Simulation summary

When chalcopyrite MgSiAs2 in I-42d (-0.8% biaxial strain in the (100) plane) is calculated with PET-OMAD-S+D3(BJ) (machine-learned potential), the volume per atom is 22.4 Å3/atom.

When CdAlSbSe in No. 160 is calculated with PET-OMAD-S (machine-learned potential), the volume per atom is 28.5 Å3/atom.

When LiFeO$_{6}$Cl in No. 149 is calculated with PBEsol, the volume per atom is 9.6 Å3/atom.

When La3SbBiAs in C2/c is calculated with LDA, the volume per atom is 31.8 Å3/atom.

We ran MACE-MPA-0 (machine-learned potential) on Sc$_{2}$S in No. 129 and found that its volume per atom is 20.4 Å3/atom.

When CdPtAl$_{5}$ in No. 123 is calculated with LDA, the volume per atom is 17.3 Å3/atom.

When Ba$_{2}$SrIn$_{2}$As$_{4}$ in No. 12 is calculated with PET-MAD-S 1.6 (machine-learned potential), the volume per atom is 30.4 Å3/atom.

When CsIrS2 in R-3m is calculated with r2SCAN, the volume per atom is 22.5 Å3/atom.